First-principles data

Q: What does GGA-PBE give for a two-dimensional (2D) nanosheet of ordered SnTe0.75S0.75Se0.5 (remark: doubtful: it includes the strain energy of another functional's geometry)?
A: The E_mix (reference: Sn2S3Se and Sn2Te3Se sheets of the same type) is 18.99 meV/atom.